Simulation summary

compound & symmetry & case & functional & result \\
\hline
HgTeCl & No. 2 & two-dimensional crystal, 2-layer slab & r2SCAN+D3(BJ)+SOC & electron affinity 4.3 eV \\
Nb11Ta & No. 71 & (001) surface, thickness t = 9.8 Å & vdW-DF2 & theoretical band gap 0.0 eV \\
NiCoSrP2 & No. 119 & (100) surface, thickness t = 3.8 Å & PBEsol & net moment 0.0 μB per atom \\
WTiC2 & P31m & (10-10) surface, 5.9 Å film & TM & density of states within about 0.2 eV of the Fermi level 0.668 states/eV per atom \\